| Crystal | Space group | Functional | Volume [Å³ per atom] |
|---|---|---|---|
| KPd2Pb2 intermetallic | C2/m | r2SCAN | 26.7 |